{"compound": "amorphous InGaZnO₄ with a surface OH density of 6.9 nm⁻²", "system": "band of the O-H stretch of hydrogen-bonded OH bonded to two Zn (one mode per cell) at the reacting site after the step O-H* + AlMe3 → O-AlMe2* + CH4, computational cell 1.2 nm² in area", "method": "rev-vdW-DF2", "remark": "one small patch, and a learned potential made the glass; the product may have lower forms", "mean length of the bonds involved in the stretch [angstrom]": 0.990}
{"compound": "outward diffusion of H at the ferromagnetic Co(0001) surface", "system": "the most weakly bound atom of an adsorbed layer of 10.5 H atoms/nm² (5 per cell), with the others left on the surface, from its most stable site 2.15 to 4.3 Å deep to that up to 2.15 Å deep", "method": "BEEF-vdW on rescaled rev-vdW-DF2 geometries", "remark": "not checked against measurements", "overall activation energy (no ZPE) [eV]": 0.61}
{"compound": "bare monoclinic ZrO2(001)", "system": "ordered monolayer of the thiol C4H10S (R-SH → RS* + H*, R = butyl, H* on a surface anion), 2.48 molecules per nm², 2 per cell", "method": "rev-vdW-DF2", "remark": "this kind of calculation missed its lab check", "SAM thickness (uncoated surface's top atom to molecules' top atom, H atoms excluded) [angstrom]": 4.2}
{"compound": "Ir(111) with one fcc-bound O atom per four top-layer Ir atoms (2×2 periodicity)", "system": "Br atom (bonded to Si) of intact adsorbed SiBr4, adsorbed at a surface density of 0.98 × 10¹⁴ per cm²", "method": "PBEsol ΔSCF on r2SCAN+rVV10 geometries", "remark": "its lab check passed, but had no case like this; at best metastable, as a reacted form is lower", "Br 3d5/2 BE (vs. E_F, one-point calibration to experiment) [eV]": 68.97}
{"compound": "3C-SiC (F-43m) with Zn on 6.25% of the Si sites (3.0×10²¹ cm⁻³)", "system": "periodic array of neutral dopants, at the undoped r2SCAN lattice, no spin-orbit coupling", "method": "LAK on r2SCAN geometries", "remark": "not checked against measurements; its carriers are neither clearly free nor bound", "ΔE_C on doping (host-core aligned) [eV]": 0.288, "unfolded spectral weight of the conduction band minimum [%]": 94, "atom-projected weight of Zn at the conduction band edge E_C [%]": 4.7, "CBM exchange splitting ΔE_ex (minority − majority) [eV]": 0.008}
{"compound": "monoclinic gallium(III) oxide", "system": "Mg–C complex (MgGa–CO), charge 0, spin 1/2, on the O site with 3 Ga at a mean 1.91 Å and the Ga site with 6 O at a mean 2.00 Å, about C1 symmetry, nucleus: Mg with 5 O at 1.98 to 2.10 Å, part of the defect, 2.74 Å from the atom with the most spin", "method": "DD-PBE0 on HSE06 geometries", "remark": "the isotropic part lacks core polarization", "²⁵Mg isotropic hyperfine coupling constant [MHz]": -3.42, "axial component b of the ²⁵Mg hyperfine tensor (A_∥ = A_iso + 2b) [MHz]": -0.69}
{"compound": "baddeleyite-type hafnia", "system": "H–S complex (Hᵢ–S_O), charge 0, spin 1/2, on the O site with 3 Hf at a mean 2.08 Å, about C1 symmetry, nucleus: O with 3 Hf at 2.05 to 2.13 Å and 1 H at 2.20 Å, 2.2 Å from the atom with the most spin", "method": "r2SCAN on HSE06 geometries", "remark": "this charge is never the stable one; in a test radical the isotropic part was over 25% off the all-electron value", "Fermi contact hyperfine coupling a_iso of ¹⁷O [MHz]": -25.7, "¹⁷O dipolar hyperfine coupling T (A∥ = a_iso + 2T) [MHz]": -7.33}
{"compound": "cleavage of the Si-C bond in SiF₃-CH₂F by aqueous F⁻, a cluster model for as-deposited and plasma-treated low-k dielectrics", "system": "associative attack at 1 molar etchant, with 3 more water molecules included explicitly", "method": "LC-ωPBE-D3(BJ)/SMD//B3LYP-D4", "remark": "this method missed its lab check; the change with temperature is unreliable", "log10 k (Eyring, per bond, k in s⁻¹, 80 °C, 1 M etchant)": -5.1}
{"compound": "Si diffusion along the (101̄2)[12̄10] symmetric tilt grain boundary in hcp Ru", "method": "r²SCAN", "remark": "this method missed its lab check; may depend on the cell's width", "migration energy of the Si interstitial or interstitialcy along [101̄1̄] [eV]": 3.01}
{"compound": "F at the Se site of monolayer GeSe in its puckered, phosphorene-type phase (free-standing)", "method": "r2SCAN+rVV10 with spin–orbit coupling", "remark": "the same atoms are lower as another defect; an unsure charge correction; such values missed their lab check", "(2-/-) defect level above the top of the valence band [eV]": 1.95, "(2-/-) defect level below the bottom of the conduction band [eV]": -0.38, "(-1/-2) transition level referenced to vacuum [eV]": -3.02}
{"compound": "SiF₂I₂* → SiF₂I* + I* on the Si-terminated Mo₅Si₃(110) surface", "method": "harmonic transition-state theory on rev-vdW-DF2", "remark": "this method missed its lab check on barriers", "log₁₀ of the forward rate constant k_f (s⁻¹) at 200 °C": 11.2, "log₁₀ of the forward rate constant k_f (s⁻¹) at 300 °C": 11.4, "log₁₀ of the forward rate constant k_f (s⁻¹) at 400 °C": 11.6, "log10 k_b (s⁻¹ per site, unit coverages) at 300 °C": -4.9, "log10 of the fraction of gas-phase collisions with the surface that lead to reaction at 300 °C": -0.9}
{"compound": "zinc-blende gallium antimonide", "system": "interstitial Mg atom (Mgᵢ), charge state +2, free-carrier scattering neglected, defect concentration 1 × 10²⁰ cm⁻³", "method": "r2SCAN + T-matrix and Boltzmann transport", "remark": "this method missed its lab check on dopants that give free carriers; the defect's scattering is probably a little low", "lattice thermal conductivity κ_L at 200 K [W/m-K]": 43.1, "lattice thermal conductivity κ_L at 400 K [W/m-K]": 21.3, "lattice thermal conductivity κ_L at 600 K [W/m-K]": 13.6}
{"compound": "hydroxylated bixbyite In2O3(111), with 3.4 bridging OH per nm²", "system": "surface O atom (bonded to Mo of the adsorbate; 3.5 Å above the adsorbate-free surface's top heavy atom) beside reacted MoF6 (split into F5MoO (with O from the slab, on In) and F (on In)), coverage 0.56 per nm²", "method": "PBEsol ΔSCF on r2SCAN+rVV10 geometries", "remark": "its lab check passed, but had no case like this; other products may be lower; less sure, as electrons probably drifted into a level that the hole pulls down", "O 1s core ionization energy (relative to the vacuum level of the surface with no adsorbate, calibrated using one experimental peak) [eV]": 536.32, "O 1s core-level shift with respect to the substrate line [eV]": 2.26}
{"compound": "oxidative attack of H₂O₂ on the Ge–Si bond of the Ge(SiH₃)(OH)F–SiH₃ cluster model of SiGe in water", "system": "3 additional explicit water molecules, 1 M etchant, stepwise oxidation", "method": "ωB97M-V/SMD//B3LYP-D4", "remark": "this method missed its lab check; the change with temperature is unreliable; rough, as its top isn't a saddle; ωB97M-V's barriers for Ge and SiGe are far above those from measured etch rates", "overall free-energy barrier ΔG‡ (80 °C, largest climb from the reactants or any earlier minimum) [kJ mol⁻¹]": 84.5, "log10 k (Eyring, per bond, k in s⁻¹, 80 °C, 1 M etchant)": 0.4}
{"compound": "alpha-quartz silica", "space_group": "P3₂21", "system": "Ga–As complex (GaSi–AsSi), charge +1, spin 1/2, about C1 symmetry, nucleus: O with 1 Si at 1.60 Å and 1 Ga at 1.75 Å, 3.01 Å from the atom with the most spin", "method": "PBEsol on HSE06 geometries", "remark": "HSE06, which gave the structure, may spread the hole too far", "Fermi contact hyperfine coupling a_iso of ¹⁷O [MHz]": -1.01, "¹⁷O dipolar hyperfine coupling T (A∥ = a_iso + 2T) [MHz]": -10.6, "quadrupolar coupling constant χ of oxygen-17 [MHz]": -4.92, "N↑ − N↓ in the atom's Voronoi cell [electrons]": 0.068}
{"compound": "near-interface O vacancy in HfO₂/GaN(0001)", "system": "amorphous HfO₂ on GaN(0001̄) (N face), interface no. 2, 4.7 Å from the interface into the HfO₂, site with 3 Hf nearest neighbours", "method": "r²SCAN", "remark": "one site in one model; not converged with the cell's size; a lower structure may be missing; the same calculation in HSE06 missed its lab check", "Hubbard U of the defect level, U_eff, with q = +1 as the middle charge state [eV]": -0.51}